{"formula": "Ra₂ZrTiO₆ (radium zirconium titanium oxide)", "sg": "Fm-3m, No. 225", "case": "(100) slab", "xc": "DFT-r2SCAN", "surface energy [J/m²]": 1.05}
{"formula": "NiSnO₃ (nickel tin oxide)", "sg": "R3c, No. 161", "case": "(11-23) slab", "xc": "r2SCAN+U", "remark": "may be polar", "surface energy [J/m²]": 1.71}